We ran PBEsol on orthorhombic Pb₃C₂Ge (Imm2) and found that its formation energy is 1.15 eV atom⁻¹.
When orthorhombic AuLi₂As (Cmcm) is calculated with r²SCAN, the formation energy is -0.64 eV atom⁻¹.
We ran PBEsol on rhombohedral HgCaSe₂ (R3̄m) and found that its formation energy is -0.97 eV atom⁻¹.
We ran r2SCAN+SOC on Zr2MoC (P-6m2) and found that its formation energy is -0.26 eV atom⁻¹.